DFT results

1. orthorhombic Mo1 Ni3 P3 W2 [Amm2]: BEEF-vdW volume 12 Å³ per atom
2. monoclinic As1 Mo2 P2 [Cm]: r2SCAN meta-GGA volume 16 Å³ per atom